Interstitial Ga in InGaZnO$_{4}$ (P2/m) (no cation disorder, net spin moment 1 μB in charge state +2 and 0 μB in charge state +1, charge state +1 being a metastable configuration) was studied in DD-r2SCAN + one-dimensional multiphonon theory with HSE06 coupling (remark: one charge is never the lowest (negative U); the same atoms are lower as another defect; near or past the s-wave limit, so it only shows fast capture; such values missed their lab check badly, and real capture can be far faster), where its direct multiphonon electron capture cross-section at room temperature, charge state +2 equals 9.1e-12 cm². Sn on Si's site next to interstitial Si in diamond cubic Si (Fd-3m) (net spin 0 μB at charge +2 and 1 μB at charge +1) was studied in HISS + one-dimensional multiphonon theory with HSE06 coupling (remark: one charge is never the lowest (negative U); the carrier changes its orbital on the way; from an extrapolated curve; such values missed their lab check badly, and real capture can be far faster), where its hole capture cross section by direct multiphonon emission at room temperature for the defect in charge state +1 equals 5.6e-20 cm². Substitutional vanadium on the Si site in 4H-SiC (at a cubic (k) Si lattice site, total spin moment 1 μB in the 0 charge state and 2 μB in the -1 charge state) was studied in HSE06 + one-dimensional multiphonon theory (remark: other routes probably dominate; such values missed their lab check badly, and real capture can be far faster), where its direct multiphonon electron capture cross-section at room temperature, charge state 0 equals 5.7e-20 cm², its direct multiphonon electron capture cross-section at 150 K, charge state 0 equals 6.8e-20 cm², its direct multiphonon electron capture cross-section at 450 K, charge state 0 equals 6.9e-20 cm², its electron capture coefficient C$_{n}$ at room temperature by direct multiphonon capture, initial charge state 0 equals 1.1e-12 cm³/s and its apparent activation energy for thermally activated electron capture, from σ$_{n}$(T) near 300 K, capture at charge 0 equals 0.00 eV. Within DD-r2SCAN + one-dimensional multiphonon theory with HSE06 coupling, substitutional Br on the O site in baddeleyite-type HfO$_{2}$ (3-coordinate O site, mean O–Hf bond length 2.08 Å, spin-only moments 1 μB (charge +2) and 0 μB (charge +1)) (remark: it has rearranged away from the named sites; one charge is never the lowest (negative U); the host also self-traps holes; such values missed their lab check badly, and real capture can be far faster) is found to have a hole capture cross section by direct multiphonon emission at room temperature for the defect in charge state +1 of 4.8e-17 cm².